## amorphous HfO2 with 6.7 OH per nm², tetrakis(dimethylamido)hafnium adsorbed on a full inhibitor layer of hexanethiol (bound by HexSH + OH* → C6H13S* + H2O; 4.2 per nm²), less one molecule per cell,, 1.19 nm² cell, gas at 10 Pa
transition-state theory on optB88-vdW//r2SCAN+rVV10 results
remark: not checked against measurements; one patch of a glass that a learned potential made; the reference layer relaxed to a lower form; with estimated vibrations
log10 of the equilibrium fractional coverage by the intact molecule at 250 °C, ignoring reactions: -5.5